Calculations on orthorhombic Cs2Cu7Nb3Te12 (space group No. 44) (temperature: 300, bands: hse06, carriers: electrons, doping: 19) with AMSET without the carriers' screening of phonons (r²SCAN's bands fitted to HSE06's, with spin-orbit coupling) yield an n-type Seebeck coefficient S (10¹⁹ cm⁻³, 300 K, AMSET) of -382 μV/K, an AMSET-calculated power factor (PF) at 300 K, maximised over electron concentration of 3.6 μW/(cm K²), a maximum n-type power factor along the best axis at 300 K (AMSET) of 6.8 μW/(cm K²), an AMSET n-type PF_best/PF_worst at 300 K and the optimal doping for the best axis of 20.7 and a zT_max (n-type, 300 K, assumed κ_lat) of 0.10. With rev-vdW-DF2, we obtain for rhombohedral CaTi2O2N2 (space group No. 166) a volumetric mass density of 3.76 g cm⁻³ and an energy relative to the most stable decomposition products of 62 meV/atom. Calculations on Cs2AlRe(CN)6 (space group Fm-3m) with DD-r²SCANH with spin-orbit coupling yield an energy by which the lowest direct gap exceeds the band gap with the DD-r2SCANH functional of 0.35 eV. With Boltzmann equation in r²SCAN+rVV10, we obtain for monoclinic NaAgIn2Se4 (space group No. 10) a Wigner coherence term as a fraction of the total lattice thermal conductivity at 300 K (r2SCAN, Boltzmann transport) of 36.74 %, a κ_ph anisotropy ratio (max/min, 300 K, r2SCAN-BTE) of 1.65, a lowest principal lattice thermal conductivity at 300 K from the phonon Boltzmann equation with r2SCAN force constants of 0.66 W m-1 K-1, a mean relative phonon linewidth at 300 K (BTE, r2SCAN) of 7.61 % and a directionally averaged lattice thermal conductivity κ_L at 300 K from the r2SCAN phonon BTE of 0.88 W m-1 K-1. Calculations on monoclinic Rh4Pd6CdSi5 (space group No. 6) with DFT (r2SCAN) yield a formation energy per atom of -0.65 eV atom⁻¹. With DFT (r2SCAN), we obtain for cubic Zr3ON3 (space group No. 217) a B_0 of 147 GPa. Calculations on Cu3Zn2Ga (space group Pmma) (start: r²SCAN) with G₀W₀@r²SCAN yield a G0W0 quasiparticle lifetime of electrons 2 eV above the Fermi level of 19.4 fs, a G0W0 electron inelastic mean free path at 2 eV of 17.6 nm, a τ_h at 2 eV (G₀W₀) of 17.0 fs, an inelastic mean free path (IMFP) of 2 eV holes from G₀W₀ of 9.9 nm and a G0W0 electron inelastic mean free path at 5 eV of 4.3 nm. With DFT (r2SCAN), we obtain for cubic Ca6Sn2NCl(111) (space group No. 225) a valence band maximum below the vacuum level of 3.51 eV. Calculations on rhombohedral LiZr2RhIrCuSn2 (space group No. 160) with r²SCAN+rVV10 yield a formation energy per atom of -0.70 eV atom⁻¹. With the Bethe-Salpeter equation for an X-ray absorption spectrum (on r²SCAN's bands), we obtain for hexagonal Li2O2 (space group No. 194) a X-ray absorption cross section at the first maximum of the oxygen K edge from the Bethe–Salpeter equation of 5.68 Mb. Calculations on Dy2Fe2Te (space group P63/mmc) (double counting: fixed, bands: r2scan, kelvin: 600, wavelength: 5000) with r²SCAN+DMFT at 600 K with no U on the anions and a fixed double counting (remark: 4f levels left out) yield a calculated paramagnetic-state gap in the dynamical mean-field theory calculation of optical properties of 0.0 eV, a reflectance at a wavelength of 5000 nm from dynamical mean-field theory of 82 %, an α(5000 nm) from DMFT of 23.8 per μm, a DMFT optical spectral weight below 0.5 eV relative to band theory of 82 %, a solar-weighted absorptance of a smooth, flat surface from dynamical mean-field theory of 53 % and a visible light transmittance of a 10 nm metal film (DMFT) of 30 %. Calculations on defect chalcopyrite CdAl2Te4 (temperature: 300) with Boltzmann equation in PET-MAD, on a structure that the potential relaxed and DFT didn't yield a direction-averaged lattice thermal conductivity at 300 K from the phonon BTE with a machine-learning interatomic potential of 3.76 W m-1 K-1, a BTE-calculated κ_latt in the direction of easiest heat flow at 300 K (ML interatomic potential) of 4.07 W m-1 K-1, a smallest principal value of the MLIP-based BTE lattice thermal conductivity tensor at 300 K of 3.61 W m-1 K-1, a lattice thermal conductivity anisotropy ratio κ_max/κ_min at 300 K (BTE, machine-learned potential) of 1.13, a κ_L,avg (300 K, isotopically pure, BTE, MLIP) of 3.83 W m-1 K-1 and a mean relative phonon linewidth at 300 K (BTE, machine-learning potential) of 0.90 %. Calculations on orthorhombic Cu3PdO4 (space group No. 65) with r²SCAN+U yield a B_0 of 169 GPa. With Boltzmann equation in PET-MAD, on a structure that the potential relaxed and DFT didn't, we obtain for monoclinic Y2W3O12 (space group No. 14) (temperature: 300) a proportion of lattice thermal conductivity due to interband phonon tunnelling at 300 K (Boltzmann transport, machine-learned interatomic potential) of 58.00 %, a relative weight of the four-phonon channel in the scattering of phonons that carry heat, from MLIP-based Boltzmann transport at 300 K of 4.0 %, a Λ at κ_cum/κ_L = 0.5 (MLP-based phonon BTE, 300 K) of 2.3 nm, a MLIP lattice thermal conductivity in the a direction at 300 K from the phonon BTE of 1.00 W m-1 K-1, a lattice contribution to the thermal conductivity along b at 300 K (Boltzmann transport, ML interatomic potential) of 1.03 W m-1 K-1 and a c-axis κ_lat at 300 K from Boltzmann transport with a machine-learned force field of 0.83 W m-1 K-1. With DFT (r2SCAN), we obtain for orthorhombic ScCoSi (space group No. 62) a largest atomic magnetic moment of 0.62 μ_B, a saturation magnetization of 0.00 T, a Fermi-level spin polarization magnitude of 0.00 % and an E(lowest non-FM order) − E(FM) of -8 meV per magnetic atom. Calculations on trigonal Y4Si12O5 (space group No. 164) with hybrid DFT (HSE06) yield a calculated smallest valence-to-conduction band separation at the same k-point of 2.19 eV.